{"compound": "bare Cu(100)", "system": "surface Cu atom (bonded to 8 Cu, and to Ru of the adsorbate; level with the adsorbate-free surface's top heavy atom; one of 3 alike) beside intact adsorbed Ru(EtCp)2, coverage 0.99 per nm²", "method": "RPBE ΔSCF on r2SCAN+rVV10 geometries", "remark": "its lab check passed, but had no case like this; partly dissociated, with a bond stretched by over 18%", "Cu 2p3/2 core-level binding energy relative to E_F (calibrated against one experimental peak) [eV]": 932.50, "Cu 2p3/2 CLS relative to the substrate component [eV]": -0.31}
{"compound": "clean Cu2O(111) surface", "system": "surface Cu atom (bonded to O, and to C of the adsorbate; 0.6 Å below the adsorbate-free surface's top heavy atom) beside reacted Hf(MeCp)2Me(OMe) (split into C13H17HfO (on O) and CH3 (on Cu)), surface coverage 0.81 nm⁻²", "method": "PBEsol ΔSCF on r2SCAN+rVV10 geometries", "remark": "its lab check passed, but had no case like this; another termination may be more stable; the surface is metastable, as it has a lower form; includes a rearrangement of the slab; its calibration, in a metal, may not carry over; other products may be lower; less sure for a transition metal in a compound", "BE(Cu 2p3/2) relative to E_vac of the surface prior to adsorption (single-line experimental calibration) [eV]": 937.45}